Q: What does hybrid DFT (HSE06) give for interstitial H near the interface of amorphous Al2O3 on ZnO(11-20) (0.8 Å deep on the ZnO side of interface 1, q = +1 bonds to 1 O, q = -1 bonds to 2 Zn) (remark: one site in one model; this method missed its lab check)?
A: The isotropic H-1 hyperfine coupling of the atom with the most spin (charge state 0) is 842.0 MHz.

Q: What does HSE06+D3(BJ) give for a near-interfacial H_i defect in the a-HfO2/single-layer WSe2 heterostructure (amorphous HfO2 layer, 5.6 Å away from interface 2, bonded to 1 oxygen when the charge is +1 and to 3 hafnium when it is -1) (remark: one site in one model; this method missed its lab check)?
A: The isotropic H-1 hyperfine coupling of the atom with the most spin (charge state 0) is 1329.3 MHz.